{"formula": "Na5 Np1 S5", "sg": "C2/m", "xc": "r2SCAN meta-GGA", "ΔHf [eV/atom]": -1.44}
{"formula": "Ba3Ag3Ga8", "sg": "Immm", "xc": "r2SCAN meta-GGA", "ΔHf [eV/atom]": -0.35}
{"formula": "Br2 Hf1 I4 Tl2", "sg": "C2/m", "xc": "r2SCAN+rVV10", "ΔHf [eV/atom]": -1.06}
{"formula": "Al12 Fe7", "sg": "P1̄", "xc": "r2SCAN meta-GGA", "ΔHf [eV/atom]": -0.23}